Crystal  Space group  Case  Theory  Remark  Result
monoclinic hafnium zirconate  Pc, monoclinic  vacancy–hydrogen defect pair (Va_{Zr}–H_{i}), polar orthorhombic phase, Hf and Zr in alternate (001) planes, charge -1, C1 symmetry, atom: the defect's O, with 1 O, 1 Zr and 2 Hf as neighbours  r2SCAN  -  ωE (stiffest axis, all other atoms clamped) 643 cm⁻¹; Einstein wavenumber along the intermediate principal axis (all other atoms fixed) 503 cm⁻¹; single-atom vibrational frequency in the softest direction with all other atoms frozen 283 cm⁻¹
zinc-blende GaP  F-43m  N on P's site, charge 0, Td symmetry, atom: the defect's N, with 4 Ga as neighbours  r2SCAN  -  ωE (stiffest axis, all other atoms clamped) 464 cm⁻¹; Einstein wavenumber along the intermediate principal axis (all other atoms fixed) 463 cm⁻¹; single-atom vibrational frequency in the softest direction with all other atoms frozen 463 cm⁻¹
elemental silicon  -  carbon–fluorine defect pair (C_{i}–F_{i}), charge 0, Cs symmetry, atom: the defect's F, with 1 Si as neighbours  r2SCAN  -  ωE (stiffest axis, all other atoms clamped) 591 cm⁻¹; Einstein wavenumber along the intermediate principal axis (all other atoms fixed) 272 cm⁻¹; single-atom vibrational frequency in the softest direction with all other atoms frozen 236 cm⁻¹
bixbyite diindium trioxide  Ia-3, cubic  hydrogen–oxygen defect pair (H_{i}–O_{i}), charge +1, C1 symmetry, atom: the defect's H, with 1 O as neighbours  r2SCAN  -  ωE (stiffest axis, all other atoms clamped) 2524 cm⁻¹; Einstein wavenumber along the intermediate principal axis (all other atoms fixed) 1355 cm⁻¹; single-atom vibrational frequency in the softest direction with all other atoms frozen 988 cm⁻¹
cubic boron nitride  F-43m, cubic  carbon–sulfur defect pair (CN–SN), charge +1, Cs symmetry, atom: the defect's C, with 4 B as neighbours  r2SCAN  -  ωE (stiffest axis, all other atoms clamped) 975 cm⁻¹; Einstein wavenumber along the intermediate principal axis (all other atoms fixed) 927 cm⁻¹; single-atom vibrational frequency in the softest direction with all other atoms frozen 736 cm⁻¹; Einstein wavenumber ν̃_E in the stiffest direction with the remaining atoms held fixed (supercell of 96 sites, one k-point) 988 cm⁻¹
alpha-quartz silicon(IV) oxide  -  magnesium replacing silicon (MgSi), charge -2, C2 symmetry, atom: the defect's Mg, with 4 O as neighbours  HSE06 at r2SCAN's lattice  -  ωE (stiffest axis, all other atoms clamped) 465 cm⁻¹
cubic carbon  Fd-3m, cubic  boron–germanium defect pair (BC–GeC), charge +1, C3v symmetry, atom: the defect's B, with 3 C and 1 Ge as neighbours  RPBE at r2SCAN's lattice  -  ωE (stiffest axis, all other atoms clamped) 1028 cm⁻¹
corundum (aluminum(III) oxide)  -  carbon–chlorine defect pair (CAl–ClO), charge +2, C1 symmetry, atom: the defect's C, with 3 O as neighbours  r2SCAN  -  ωE (stiffest axis, all other atoms clamped) 1282 cm⁻¹; Einstein wavenumber along the intermediate principal axis (all other atoms fixed) 1254 cm⁻¹; single-atom vibrational frequency in the softest direction with all other atoms frozen 717 cm⁻¹
monoclinic HfO2  P21/c  C on O's site next to C on O's site, charge -1, at a 4-fold site of O and a 3-fold site of O, C1 symmetry, atom: one of the defect's two C, with 1 C and 4 Hf as neighbours  r2SCAN  -  ωE (stiffest axis, all other atoms clamped) 803 cm⁻¹; Einstein wavenumber along the intermediate principal axis (all other atoms fixed) 760 cm⁻¹; single-atom vibrational frequency in the softest direction with all other atoms frozen 520 cm⁻¹
4H-carborundum  -  nitrogen–oxygen defect pair (NC–OC), 4H polytype, charge +1, C1 symmetry, atom: the defect's O, with 3 Si as neighbours  r2SCAN  -  ωE (stiffest axis, all other atoms clamped) 567 cm⁻¹; Einstein wavenumber along the intermediate principal axis (all other atoms fixed) 543 cm⁻¹; single-atom vibrational frequency in the softest direction with all other atoms frozen 333 cm⁻¹
monoclinic indium gallium zinc oxide  P2/m, monoclinic  nitrogen interstitial defect (N_{i}), Ga and Zn ordered in rows, charge +3, C1 symmetry, atom: the defect's N, with 2 O and 1 In as neighbours  r2SCAN  further local modes may be missing  ωE (stiffest axis, all other atoms clamped) 1061 cm⁻¹; Einstein wavenumber along the intermediate principal axis (all other atoms fixed) 988 cm⁻¹; single-atom vibrational frequency in the softest direction with all other atoms frozen 406 cm⁻¹
magnesium monoxide  -  nitrogen–hydrogen defect pair (N_{O}–H_{i}), charge 0, C3v symmetry, atom: the defect's N, with 1 H and 6 Mg as neighbours  r2SCAN  -  ωE (stiffest axis, all other atoms clamped) 1011 cm⁻¹; Einstein wavenumber along the intermediate principal axis (all other atoms fixed) 509 cm⁻¹; single-atom vibrational frequency in the softest direction with all other atoms frozen 509 cm⁻¹